DFT results

Within r2SCAN, a free-standing 1.51 nm thick (0001) film of Os (P63/mmc) (7 atomic layers) is found to have a Fermi-level DOS per atom of 0.898 states/(eV atom).